amorphous indium gallium zinc oxide with an atomic ratio of In:Ga:Zn = 3:1:2, O atom (neighbours Ga at 1.85 Å (which has 5 O), Zn at 1.97 Å (4 O), Zn at 2.02 Å (4 O), In at 2.25 Å (4 O); 2.87 Å from the defect) at an O vacancy (charge 0; the missing O was bonded to 2 In and 1 Ga; nearest metals In at 1.5 Å, In at 1.6 Å, Ga at 2.9 Å, Ga at 3.1 Å and In at 3.4 Å) | HSE06 on r2SCAN geometries (remark: such values missed their lab check; a learned potential made the glass; it may ionize in a larger cell; includes a lasting rearrangement of the glass) | ¹⁷O quadrupole coupling C_Q (eQV_zz/h): 3.35 MHz | asymmetry η_Q of the quadrupole coupling tensor: 0.67